Computed values

| Crystal | Space group | Functional | Longitudinal speed of sound in a polycrystal [km/s] | Transverse speed of sound in a polycrystal [km/s] | Elastic Debye temperature [K] |
|---|---|---|---|---|---|
| Ca2Au3Ga | Cm | PBEsol | 3.262 | 1.458 | 176.9 |
| Nb6NiAu | Pm-3 | SevenNet-l3i5 (machine-learned potential) | 5.106 | 2.202 | 285.8 |